First-principles data

crystal; space group; system; method; remark; result
α-CaH2; -; Va_{H}^{×} defect (11-fold site), 24-atom cell, Ca-rich; revPBE; doubtful; energy of formation 0.4 eV
ScAlBr4Cl2; P-1; -; PW91; doubtful: it includes the strain energy of another functional's geometry; excess enthalpy over a mechanical mixture of R-3 ScAlCl6 and R-3 ScAlBr6 7.566 meV/atom
In2GaN3; P3m1; -; HSE; -; "theoretical largest Eg near the Fermi energy 1.036 eV; theoretical electronic gap between occupied and empty levels 1.036 eV"
HfTiGe2Si2; F222; (110) surface, 6.5 Å film; GGA-PBEsol; -; density of states within about 0.2 eV of the Fermi energy 0.479 states/eV per atom